Simulation summary

Calculations on GaSbSn2Te5 (P3m1) with rVV10 yield an average DOS within approximately ±0.4 eV of the Fermi level of 0.431 states/eV per atom.
Calculations on ordered Ta0.5Nb0.5P (P-6m2) with WC yield an average DOS within approximately ±0.4 eV of the Fermi level of 0.233 states/eV per atom.
With GGA-PBEsol, we obtain for a substitutional barium impurity at the lanthanum site in CuLa2Si3 (P-6m2) (on 1 of 8 sublattice sites) an average DOS within approximately ±0.4 eV of the Fermi level of 0.549 states/eV per atom.
Calculations on a neutral nitrogen vacancy defect in In3NPSb (P3m1) (24 atoms per supercell) with WC yield an average DOS within approximately ±0.4 eV of the Fermi level of 0.282 states/eV per atom.
Calculations on RuVZr (P-62m) with r²SCAN yield an average DOS within approximately ±0.4 eV of the Fermi level of 0.942 states/eV per atom.
With GGA-PBE, we obtain for TaTi3 (Fm-3m) an average DOS within approximately ±0.4 eV of the Fermi level of 1.911 states/eV per atom, a degree of spin polarisation around EF of 4.57 % and a largest local spin magnetic moment μ_spin of 0.539 μB.
With GGA-PBE, we obtain for neutral germanium on the silicon site in ordered BaGe0.5Si0.5 (Amm2) (28 atoms per supercell) an average DOS within approximately ±0.4 eV of the Fermi level of 0.387 states/eV per atom.
With GGA-PBE, we obtain for a neutral carbon vacancy defect (next to 3 Si and 1 Sn) in C3GeSi3Sn (P3m1) (32 atoms per supercell) an average DOS within approximately ±0.4 eV of the Fermi level of 0.199 states/eV per atom.